Simulation summary

formula	space group	functional	result
Bi$_{2}$AuPdBa	P2$_{1}$/m	r2SCAN+rVV10	interband ε2 (3 eV) 9.4; interband ε2 (5 eV) 7.6
Ga$_{13}$Ag$_{2}$	R$\bar{3}$m	r²SCAN	interband ε2 (3 eV) 16; interband ε2 (5 eV) 3.4
Sn$_{3}$CoSc	Cmmm	r²SCAN	interband ε2 (3 eV) 17; interband ε2 (5 eV) 9.3
Pb$_{2}$Ag$_{5}$O$_{6}$	P$\bar{3}$1m	r²SCAN	interband ε2 (0.5 eV) 0.00; interband ε2 (0.75 eV) 0.01; interband ε2 (1 eV) 0.12; interband ε2 (1.25 eV) 1.3; interband ε2 (1.5 eV) 1.6; interband ε2 (2 eV) 3.0
RhPd2Zn3	P4/mmm	r²SCAN	interband ε2 (3 eV) 9.9; interband ε2 (5 eV) 5.9
AlInHf$_{2}$	P4/mmm	r²SCAN	interband ε2 (0.5 eV) 35; interband ε2 (0.75 eV) 33; interband ε2 (1 eV) 28; interband ε2 (1.25 eV) 26; interband ε2 (1.5 eV) 22; interband ε2 (2 eV) 16
Bi$_{4}$YLa$_{3}$	Cmmm	r2SCAN+rVV10	interband ε2 (0.5 eV) 2.2; interband ε2 (0.75 eV) 9.6; interband ε2 (1 eV) 12; interband ε2 (1.25 eV) 14; interband ε2 (1.5 eV) 12; interband ε2 (2 eV) 11
Pb$_{2}$NaRb$_{3}$F$_{9}$	P$\bar{3}$m1	r²SCAN	interband ε2 (0.5 eV) 0.00; interband ε2 (0.75 eV) 0.10; interband ε2 (1 eV) 1.5; interband ε2 (1.25 eV) 2.0; interband ε2 (1.5 eV) 1.8; interband ε2 (2 eV) 0.47
AlNb$_{5}$Ta$_{6}$	Immm	r²SCAN	interband ε2 (3 eV) 15; interband ε2 (5 eV) 16
SrScAu2	P4/mmm	r²SCAN	interband ε2 (0.5 eV) 59; interband ε2 (0.75 eV) 46; interband ε2 (1 eV) 14; interband ε2 (1.25 eV) 8.4; interband ε2 (1.5 eV) 9.1; interband ε2 (2 eV) 8.0
Ga$_{4}$Ru$_{4}$Y$_{3}$	I$\bar{4}$3m	r²SCAN	interband ε2 (0.5 eV) 71; interband ε2 (0.75 eV) 54; interband ε2 (1 eV) 48; interband ε2 (1.25 eV) 35; interband ε2 (1.5 eV) 21; interband ε2 (2 eV) 14
Al$_{4}$Pd$_{4}$Ca$_{3}$	Immm	r²SCAN	interband ε2 (0.5 eV) 79; interband ε2 (0.75 eV) 39; interband ε2 (1 eV) 35; interband ε2 (1.25 eV) 28; interband ε2 (1.5 eV) 19; interband ε2 (2 eV) 13
Ti4CSb2	Pbam	r²SCAN	interband ε2 (3 eV) 13; interband ε2 (5 eV) 12
Ti$_{2}$Zr$_{3}$Mg	P4/mmm	r²SCAN	interband ε2 (3 eV) 13; interband ε2 (5 eV) 7.0
Cu$_{2}$TlCs$_{2}$Cl$_{6}$	C2/m	r2SCAN+U+rVV10	interband ε2 (3 eV) 0.37; interband ε2 (5 eV) 1.8
CaMgGa	P-62m	r²SCAN	interband ε2 (0.5 eV) 37; interband ε2 (0.75 eV) 24; interband ε2 (1 eV) 17; interband ε2 (1.25 eV) 26; interband ε2 (1.5 eV) 32; interband ε2 (2 eV) 20